First-principles data

compound  symmetry  system  theory  remark  result
BaMg2P2O8(10-11) slab  P-3, #147  d_slab = 4.0 Å  r2SCAN  -  ionisation energy 6.66 eV
Ti4CrN4  I4/m  -  PBEsol  -  DOS near EF (about ±0.4 eV) 0.399 states/eV per atom; spin polarization near the Fermi level -8.48 %; largest local spin magnetic moment μ_spin 0.401 μB
chalcopyrite ZnGeP2  I-42d  Nb substituting for Zn, 1 in 8  DD-RSH-CAM  doubtful  total spin moment per cell 1 μB
SrZn2Al6  P4/mmm  neutral Sr-on-Al antisite (site 1 of 3), 36-atom cell  HSE06  -  DOS near EF (about ±0.4 eV) 0.350 states/eV per atom
VB3(11-20) slab  R-3m, #166  d_slab = 7.3 Å  HSEsol  -  computed electronic band gap 0.00 eV
BaCaTe4(100) slab  P4/nbm, #125  d_slab = 6.9 Å  r²SCAN+D3(BJ)-ATM  -  ionisation energy 5.28 eV
Ru3PtNi3Ge4  P3m1, #156  neutral missing Ni atom (V_{Ni}) (site 3 of 3), 33-atom simulation cell  BEEF-vdW  -  DOS near EF (about ±0.4 eV) 0.757 states/eV per atom
IrNi3Se8  P-3m1, #164  two-dimensional structure, 2-layer slab  r²SCAN+rVV10  -  E_vac − EF 5.47 eV
SrMgZn2Ge2  P-3m1, #164  neutral missing Ge atom (V_{Ge}), 24-atom simulation cell  SOGGA  -  DOS near EF (about ±0.4 eV) 0.244 states/eV per atom
SnAs  R3m, #160  two-dimensional structure, 1-layer  rMS-RPBEl  doubtful: it includes the strain energy of another functional's geometry  enthalpy of formation -0.05 eV/atom
YbHg  Pm-3m  (110) surface, 7.8 Å film  PBEsol  -  E_vac − EF 3.32 eV
Ti6NO  P-31c, #163  -  SevenNet-l3i5 (machine-learned potential)  -  arithmetic mean of the Voigt and Reuss shear moduli 65.28 GPa; isotropic Young's modulus in the Voigt–Reuss–Hill (VRH) scheme 170.5 GPa; C11 231.2 GPa; C12 99.01 GPa; C13 102.2 GPa; C33 249.8 GPa
ThNCl  P4/nmm  (100) surface, 12.1 Å film  r²SCAN+D3(BJ)-ATM  -  ionisation energy 4.66 eV
SrLa3Ti4O12  Pmm2, #25  N substituting for O (N_{O}) (site 2 of 6), 1 out of 24  SevenNet-l3i5 (machine-learned potential)  -  substitution energy E_sub 2.61 eV
V6MnRu  Amm2, #38  neutral vanadium-on-Ru antisite defect, relative to the pure elements, supercell of 32 atoms  MACE-MPA-0 (machine-learned potential)  -  defect formation enthalpy ΔHf 0.82 eV
Hf4O5  I4/m  -  LDA  -  DOS near EF (about ±0.4 eV) 0.333 states/eV per atom
Cu2ZnSnSeTe3  Cm, #8  -  r²SCAN+D3(BJ)-ATM  -  enthalpy of formation -0.30 eV/atom
GaAlBSb3  Cm, #8  -  BEEF-vdW  -  computed electronic band gap 0.19 eV
MnS2  Pm, #6  neutral S interstitial (S_{i}), 24-atom simulation cell  HSE06  -  total spin moment per cell 0.000 μB; largest local spin magnetic moment μ_spin 3.357 μB
VCo3(0001) slab  R-3m, #166  d_slab = 13.9 Å  r2SCAN  doubtful  mean nearest-neighbor separation 2.430 Å; separation of the film's two opposite outermost atomic planes 12.13 Å; shortest interatomic contact 2.410 Å
Ca3BPO3  P63/mmc  neutral P interstitial, 48-atom cell, from the pure elements  r2SCAN  -  defect formation enthalpy ΔHf 1.36 eV
BaAgBiTe3  P21/m, #11  Se substituting for Te (Se_{Te}) (6-fold site), Se doping level: 4.17%  HSE06  -  computed largest gap near EF 1.349 eV; computed E_gap (HOMO-LUMO) 1.349 eV
InAl3N4  R3m, #160  -  LDA  doubtful: it includes the strain energy of another functional's geometry  enthalpy of formation -1.25 eV/atom
SrCaYO3  C2/m, #12  -  PBEsol  -  average volume per atom 14.5 A^3/atom
HgZnS2  Pm, #6  neutral S-on-Hg antisite defect (S_{Hg}) (site 1 of 3), relative to the pure elements, supercell of 24 atoms  HSE06  doubtful: it includes the strain energy of another functional's geometry  defect formation enthalpy ΔHf 1.81 eV
SrNbNO2(100) slab  I4cm, #108  d_slab = 11.1 Å  HSE06  -  ionisation energy 5.71 eV
Fe2Ni5  R-3m, #166  -  PBEsol  -  C13 113.9 GPa; C33 430.9 GPa; C44 85.11 GPa; largest local spin magnetic moment μ_spin 2.385 μB; Poisson's ratio from the Hill-averaged bulk and shear moduli 0.299; longitudinal acoustic velocity (polycrystalline average) 6.144 km s⁻¹
TiRh2Sn  I4/mmm, #139  -  PBEsol  -  average volume per atom 15.3 A^3/atom
NbVO5  Pnma, #62  Mn substituting for vanadium (Mn_{V}), 1 out of 4  LDA  doubtful  computed largest gap near EF 0.798 eV
BaPtSnGe2  I4mm  -  HSE06  -  DOS near EF (about ±0.4 eV) 0.313 states/eV per atom
MnPt5P  P4/mmm, #123  neutral N at an interstitial site (N_{i}), 28-atom simulation cell  HISS  -  total spin moment per cell 19.38 μB; largest local spin magnetic moment μ_spin 4.517 μB
Zn5SeTe4  Cm, #8  neutral missing Te atom (V_{Te}) (site 2 of 4), 30-atom simulation cell  HSE12s  -  computed largest gap near EF 1.985 eV; computed E_gap (HOMO-LUMO) 1.985 eV